First-principles data

When Te (P3121) is measured, the band gap is 0.33 eV (0 K).
Q: What does r2SCAN+D4 give for trigonal Te [P3_121]?
A: The computed lowest direct bandgap is 0.361 eV.